Calculated properties

When BaPdCd2 (Cmcm) is calculated with r2SCAN, the bulk modulus is 41 GPa.

We ran r2SCAN on CsY2AsS2 (P-3m1) and found that its density is 4.49 g/cm^3, its energy relative to the most stable decomposition products is 7 meV per atom and its cohesive energy (E_coh) is 4.98 eV atom⁻¹.

When Pt2TiO6 (P4_2/mnm) is calculated with r2SCAN+U, the enthalpy of formation is -1.6 eV atom⁻¹.

We ran r2SCAN+rVV10 on a neutral Bi vacancy in KBiSe2 (R-3m) and found that its ΔM_tot per vacancy is 0.99 μB.

When CsTlCaSi4O10 (P-1) is calculated with r2SCAN+rVV10, the net magnetization is 0.0 μB/atom.

We ran r2SCAN on Zn3Ge7P6 (I-43m) and found that its mean specific surface energy of the Wulff polyhedron is 0.98 J/m2, its flatness of the equilibrium crystal shape is 1, its elongation of the Wulff shape is 1, its Wulff shape sphericity Ψ is 0.97 and its formation energy E_f of 5 nm NPs is -0.054 eV atom⁻¹.

We ran r2SCAN on TiTaVCo3Sn2Bi (Cm) and found that its enthalpy of formation is -0.2 eV atom⁻¹.

When a neutral N vacancy in Li13Zn11N12 (P1) (N-rich) is calculated with PBEsol, the ΔE_f is 0.5 eV.

When D019 Co3Pt is calculated with r2SCAN, the volume per atom is 12 Å3/atom.

We ran r2SCAN on the (102) surface of Y2Hf7N10 (C2/m) and found that its work function is 2.5 eV.

We ran the study of a defect (r2SCAN+rVV10, against HSE06's band edges, with one trapped carrier's self-interaction removed) on As substituting for Se in SnGe3(SeO3)8 (P2_1/c) and found that its dopant formation energy ΔE_f at E_F = E_VBM + E_g/2 is 1.00 eV.

When CoPt8 (I4/mmm) is calculated with r2SCAN, the net magnetization is 0.5 μB/atom.

We ran r2SCANh on Cu15RhB16Se16S16 (P1) and found that its volume per atom is 16 Å3/atom.

When the TlScO2(10-17) surface (R-3m) is calculated with r2SCAN, the surface energy per unit area is 0.2 J/m2.

We ran r2SCAN on the Zr2Ni5Rh(001) surface (Amm2) and found that its surface energy per unit area is 2.3 J/m2.

When ZnInSbO5 (Cmc2_1) is calculated with the study of doping limits (r2SCAN, against HSE06's band edges), the p-type Fermi-level pinning energy above the valence-band maximum is 1.86 eV and the n-type doping limit below the conduction band minimum is -0.13 eV.